DFT results

formula & symmetry & functional & remark & result \\
\hline
KMo₂SbO₈ & P1̄, No. 2 & r2SCAN & - & elastic constant C11 97.8 GPa; elastic constant C12 19.0 GPa; elastic constant C13 31.1 GPa; elastic constant C22 22.2 GPa; elastic constant C23 16.8 GPa; elastic constant C33 72.1 GPa \\
TiFeRuRh & F-43m & r2SCAN & - & magnetization 1.00 T; DOS spin polarization at E_F -25 % \\
Cu2InGe & P21/m & r2SCAN & metallic, and in good metals electrons carry most of the heat & ratio of bulk to shear moduli (K/G) 3.12; compressional wave velocity 3.80 km s⁻¹; transverse elastic wave velocity v_t 1.80 km s⁻¹; average acoustic velocity 2.03 km s⁻¹; Debye temperature θ_D 237 K; minimal lattice thermal conductivity (k_min) 0.63 W m-1 K-1 \\
NaYS2 & R-3m & r2SCAN & - & energy spacing of the two uppermost valence bands 0.00 eV \\
Na2MnVSe4 & P2/m & r2SCAN & - & unsigned quadrupole coupling constant (QCC) of V 5.74 MHz; highest-frequency V NQR line 1.12 MHz \\
Y₆ZnGe₂S₁₄ & P3, No. 143 & r2SCAN & - & B_0 64 GPa \\
SrAcCoO4 & Ama2 & r²SCAN+U & - & density of electronic states at ε_F 0.11 per eV per atom \\
CeThSn₆ & P4/mmm, No. 123 & r2SCAN & - & Ce 5d orbital occupancy per atom 2.4; centre of gravity of the occupied Ce 5d states with respect to the Fermi energy -3.03 eV; Ce 4f orbital occupancy per atom 1.3; centre of gravity of the occupied Ce 4f states with respect to the Fermi energy -0.42 eV; Th 6d orbital occupancy per atom 2.9; centre of gravity of the occupied Th 6d states with respect to the Fermi energy -3.20 eV \\
Sc₆RuGa₅ & Cmmm, No. 65 & r2SCAN & - & optical dielectric constant (real part, 633 nm) 0.10; ε″(633 nm) 25 \\
Sr₃Rh₇P₂ & R3̄m, No. 166 & r2SCAN & - & average net Bader charge per Sr atom 1.33 e; average net Bader charge per Rh atom -0.58 e; average net Bader charge per P atom 0.02 e \\
alpha-Co₃Sn₂ & - & r2SCAN & - & magnetization 0.64 T; DOS spin polarization at E_F -52 % \\
FeAlIrO₆ & P3̄1c, No. 163 & r²SCAN+U & - & magnetization 0.26 T; DOS spin polarization at E_F -29 % \\